{"formula": "amorphous SiO₂ surface model (OH coverage = 4.1 nm⁻²)", "case": "band of the O-H stretch of OH bonded to Hf and Si (one mode per cell) at the reacting site before the step O-H* + O-Hf(OMe)3* → (O)2Hf(OMe)2* + MeOH (earlier: Hf(OMe)4 monomer binds at O-H and loses OMe as MeOH), computational cell 1.5 nm² in area", "xc": "r2SCAN+rVV10", "remark": "one small patch, and a learned potential made the glass", "mean bond distance of the stretching bonds [Å]": 0.964, "longitudinal Cartesian force constant between the bonded atoms [eV/Å²]": 48.5}
{"formula": "fluorinated monoclinic HfO2(001), with 7.6 bridging F per nm²", "case": "C atom (bonded to 3 H and N; one of 2 alike) of intact adsorbed HNMe2, coverage 0.95 per nm²", "xc": "PBEsol ΔSCF on r2SCAN+rVV10 geometries", "remark": "not checked against measurements; one of several forms of this termination; the surface is metastable, as it has a lower form", "ΔBE C 1s vs. HNMe2(g), C bonded to 3 H and N [eV]": -0.03}
{"formula": "(111) face of bare nickel", "case": "ordered monolayer of the phosphonic acid C11H25O4P (R-PO(OH)2 → RPO3H* + ½ H2, R = 11-hydroxyundecyl), coverage 3.85 molecules nm⁻², 1 per surface cell", "xc": "optB88-vdW on rev-vdW-DF2 geometries", "remark": "not checked against measurements", "per-molecule reaction energy ΔE_r (from the uncoated surface and gaseous reactant, ΔE_r < 0 favorable) [eV]": -2.82}
{"formula": "amorphous Ga-Zn oxide (Ga:Zn = 5:1)", "case": "O atom (bonded to 3 Ga; 3.18 Å from the defect) at interstitial H (charge -1; as a hydroxyl; nearest metals Ga at 2.2 Å, Zn at 2.5 Å, Ga at 2.5 Å, Ga at 2.7 Å and Ga at 3.1 Å)", "xc": "r2SCAN meta-GGA", "remark": "such values missed their lab check; a learned potential made the glass; metals trap two of the electrons; includes a lasting rearrangement of the glass", "¹⁷O quadrupole coupling constant (C_Q) [MHz]": 5.47, "quadrupole asymmetry parameter η": 0.25}
{"formula": "GeF₃-NH₂ + OH⁻ reaction in water (Ge–N cleavage, cluster model of an oxidized Ge nitride surface)", "case": "with 3 extra explicit water molecules and 1 M etchant, via an associative route", "xc": "PBE0-D3(BJ)/SMD//B3LYP-D4", "remark": "this method missed its lab check; in ωB97M-V/SMD it lies below a neighboring minimum, so is no barrier from that side", "G_rel(TS2) at 25 °C (Ge–O bond making, isolated reactants = 0) [kJ mol⁻¹]": -57.6}
{"formula": "4H-SiC", "case": "Ti_Si-Sc_Si associate, 4H polytype, charge 0, spin 1/2, on the quasi-cubic site of Si and the quasi-cubic site of Si, about C1 symmetry, nucleus: C with 3 Si at 1.86 to 1.88 Å and 1 Sc at 2.17 Å, with the most spin", "xc": "HSE06 hybrid DFT", "carbon-13 contact hyperfine coupling [MHz]": 60.9, "¹³C anisotropic hyperfine parameter b (A∥ = a + 2b) [MHz]": 54.2, "integrated spin magnetization in the atom's Voronoi volume [electrons]": 0.572, "s-orbital spin population in the atom's PAW sphere [electrons]": 0.019, "local p-channel spin population (PAW-sphere projection) [electrons]": 0.306}
{"formula": "clean (110) surface of tungsten", "case": "C atom (bonded to H, O and 2 C) of intact adsorbed AlMe2(OiPr), adsorbate coverage of 0.88 per nm²", "xc": "PBEsol ΔSCF on r2SCAN+rVV10 geometries", "remark": "not checked against measurements; at best metastable, as a reacted form is lower", "core-level C 1s binding-energy shift (relative to C bonded to H, O and 2 C in gaseous AlMe2(OiPr), after adding the adsorbate-free surface's work function) [eV]": -0.77}
{"formula": "elementary step Hf(NH)Br₄* → Hf(NH)Br₃* + Br* at the Hf/N-terminated (100) surface of HfN", "xc": "harmonic transition-state theory on r2SCAN+rVV10//rev-vdW-DF2", "remark": "the same calculation in rev-vdW-DF2 missed its lab check on barriers", "decadic logarithm of the forward rate coefficient in s⁻¹ at 200 °C": 7.8, "decadic logarithm of the forward rate coefficient in s⁻¹ at 300 °C": 8.6, "decadic logarithm of the forward rate coefficient in s⁻¹ at 400 °C": 9.2, "log10(k_rev/s⁻¹) at 300 °C, per site at unit coverages": 2.0}